Computed values

| formula | case | theory | remark | result |
|---|---|---|---|---|
| wurtzite GaN with Gd on 50% of the cation sites | stress-free, one quasi-random Ga24Gd24N48 cell, single domain | r2SCAN+rVV10 | this method missed its lab check | piezoelectric constant d33,f of a clamped film (along c) 12.87 pm/V |
| polar orthorhombic (Pca21) Hf0.5Zr0.5O2 with Si on 6.25% of the cation sites and uncompensated vacancies on 3.12% of the O sites | stress-free, one quasi-random Hf15Zr15Si2O62 cell, single domain, axis 1 the long one and 3 along the polarization as counted from fluorite | HSE | not checked against measurements; the polar phase is strongly distorted; functionals disagree widely | piezoelectric constant d33,f of a clamped film (along c) -17.94 pm/V |
| wurtzite GaN with B on 4.17% of the cation sites | (0001) film at -2% biaxial strain, one quasi-random Ga46B2N48 cell, single domain | DFT-LDA | the same calculation in r2SCAN+rVV10 missed its lab check | piezoelectric constant d33,f of a clamped film (along its normal) 1.21 pm/V |
| scandium-doped wurtzite GaN (50% of cation sites) | (0001) film at +2% biaxial strain, one quasi-random Ga24Sc24N48 cell, single domain | DFT-LDA | the same calculation in r2SCAN+rVV10 missed its lab check | piezoelectric constant d33,f of a clamped film (along its normal) 33.35 pm/V |
| wurtzite GaN with Sc on 16.7% of the cation sites | (0001) film at +2% biaxial strain, one quasi-random Ga40Sc8N48 cell, single domain | DFT-LDA | the same calculation in r2SCAN+rVV10 missed its lab check | piezoelectric constant d33,f of a clamped film (along its normal) 6.49 pm/V |
| lanthanum-doped wurtzite Al0.75Sc0.25N (16.7% of cation sites) | (0001) film at -1% biaxial strain, one quasi-random Al28Sc12La8N48 cell, single domain | DFT-LDA | the same calculation in r2SCAN+rVV10 missed its lab check | piezoelectric constant d33,f of a clamped film (along its normal) 8.90 pm/V |
| wurtzite AlN with Y on 8.33% of the cation sites | (0001) film at -2% biaxial strain, one quasi-random Al44Y4N48 cell, single domain | DFT-LDA | the same calculation in r2SCAN+rVV10 missed its lab check | piezoelectric constant d33,f of a clamped film (along its normal) 3.99 pm/V |
| scandium-doped wurtzite GaN (58.3% of cation sites) | stress-free, one quasi-random Sc28Ga20N48 cell, single domain | DFT-LDA | the same calculation in r2SCAN+rVV10 missed its lab check | piezoelectric constant d33,f of a clamped film (along c) 37.48 pm/V |
| polar orthorhombic (Pca21) Hf0.5Zr0.5O2 with N on 3.12% of the anion sites and compensating vacancies on 1.56% of the O sites | (001) film at +2% biaxial strain, one quasi-random Hf16Zr16O61N2 cell, single domain, axis 1 the long one and 3 along the polarization as counted from fluorite | GGA-PBEsol | not checked against measurements | piezoelectric constant d33,f of a clamped film (along its normal) -4.88 pm/V |
| Ca and Si co-doped wurtzite AlN (16.7% and 16.7% of cation sites, respectively) | (0001) film at -3% biaxial strain, one quasi-random Al32Ca8Si8N48 cell, single domain | GGA-PBEsol | the same calculation in r2SCAN+rVV10 missed its lab check; functionals disagree widely | piezoelectric constant d33,f of a clamped film (along its normal) 1.92 pm/V |
| lanthanum-doped wurtzite GaN (33.3% of cation sites) | (0001) film at +2% biaxial strain, one quasi-random Ga32La16N48 cell, single domain | GGA-PBEsol | the same calculation in r2SCAN+rVV10 missed its lab check; functionals disagree widely | piezoelectric constant d33,f of a clamped film (along its normal) 11.41 pm/V |
| lanthanum-doped wurtzite Al0.75Sc0.25N (8.33% of cation sites) | (0001) film at +1% biaxial strain, one quasi-random Al32Sc12La4N48 cell, single domain | r2SCAN+rVV10 | this method missed its lab check | piezoelectric constant d33,f of a clamped film (along its normal) 11.36 pm/V |
| indium-doped wurtzite GaN (33.3% of cation sites) | (0001) film at -2% biaxial strain, one quasi-random Ga32In16N48 cell, single domain | DFT-LDA | the same calculation in r2SCAN+rVV10 missed its lab check | piezoelectric constant d33,f of a clamped film (along its normal) 1.97 pm/V |
| orthorhombic Pca2₁ Hf0.5Zr0.5O2 | (101) film at 0% biaxial strain, one quasi-random Hf16Zr16O64 cell, single domain, axis 1 the long one and 3 along the polarization as counted from fluorite | DFT-LDA | not checked against measurements | piezoelectric constant d33,f of a clamped film (along its normal) -3.18 pm/V |
| polar orthorhombic (Pca21) ZrO2 with Sr on 6.25% of the cation sites and Mo on 6.25% of the cation sites | stress-free, one quasi-random Zr28Sr2Mo2O64 cell, single domain, axis 1 the long one and 3 along the polarization as counted from fluorite | r2SCAN+rVV10 | not checked against measurements; functionals disagree widely | piezoelectric constant d33,f of a clamped film (along c) -8.73 pm/V |
| o-HfO2 (Pca2₁, polar) with 1.56% of O sites vacant and uncompensated | (111) film at -2% biaxial strain, Hf32O63 cell, single domain, axis 1 the long one and 3 along the polarization as counted from fluorite | DFT-LDA | not checked against measurements | piezoelectric constant d33,f of a clamped film (along its normal) -2.13 pm/V |
| polar o-Hf0.5Zr0.5O2 with 6.25% of the cations replaced by Si | (111) film at -2% biaxial strain, one quasi-random Hf15Zr15Si2O64 cell, single domain, axis 1 the long one and 3 along the polarization as counted from fluorite | GGA-PBEsol | not checked against measurements | piezoelectric constant d33,f of a clamped film (along its normal) -11.58 pm/V |
| Mg and Zr co-doped wurtzite AlN (16.7% and 16.7% of cation sites, respectively) | (0001) film at -2% biaxial strain, one quasi-random Al32Mg8Zr8N48 cell, single domain | r2SCAN+rVV10 | this method missed its lab check | piezoelectric constant d33,f of a clamped film (along its normal) 6.36 pm/V |
| polar orthorhombic (Pca21) HfO2 with Ba on 3.12% of the cation sites and compensating vacancies on 1.56% of the O sites | (111) film at -2% biaxial strain, one quasi-random Hf31BaO63 cell, single domain, axis 1 the long one and 3 along the polarization as counted from fluorite | GGA-PBEsol | not checked against measurements | piezoelectric constant d33,f of a clamped film (along its normal) -3.33 pm/V |
| scandium-doped wurtzite AlN (27.1% of cation sites) | (0001) film at -1% biaxial strain, one quasi-random Al35Sc13N48 cell, single domain | r2SCAN+rVV10 | not checked against measurements | piezoelectric constant d33,f of a clamped film (along its normal) 7.18 pm/V |
| polar orthorhombic Hf0.5Zr0.5O2 (space group 29) with cation-site Mg at 3.12% and compensating O vacancies on 1.56% of the O sublattice | (111) film at +3% biaxial strain, one quasi-random Zr16Hf15MgO63 cell, single domain, axis 1 the long one and 3 along the polarization as counted from fluorite | r2SCAN+rVV10 | not checked against measurements | piezoelectric constant d33,f of a clamped film (along its normal) 3.42 pm/V |
| wurtzite AlN with In on 8.33% of the cation sites | (0001) film at +1% biaxial strain, one quasi-random Al44In4N48 cell, single domain | r2SCAN+rVV10 | this method missed its lab check | piezoelectric constant d33,f of a clamped film (along its normal) 4.72 pm/V |
| polar orthorhombic HfO2 (space group 29) with cation-site Y at 6.25% and compensating O vacancies on 1.56% of the O sublattice | (111) film at -1% biaxial strain, one quasi-random Hf30Y2O63 cell, single domain, axis 1 the long one and 3 along the polarization as counted from fluorite | GGA-PBEsol | not checked against measurements | piezoelectric constant d33,f of a clamped film (along its normal) -2.22 pm/V |
| polar orthorhombic HfO2 (space group 29) with cation-site La at 6.25% and compensating O vacancies on 1.56% of the O sublattice | (111) film at -1% biaxial strain, one quasi-random Hf30La2O63 cell, single domain, axis 1 the long one and 3 along the polarization as counted from fluorite | DFT-LDA | not checked against measurements | piezoelectric constant d33,f of a clamped film (along its normal) -3.08 pm/V |